cubic potassium bismuthide, Sb-on-Bi substitution, site fraction 1/8 | MACE-MPA-0 (machine-learned potential) | substitution energy: -0.14 eV
Ca2SnTe3 (Immm) | r2SCAN-L | mean electron mass: 0.15 electron masses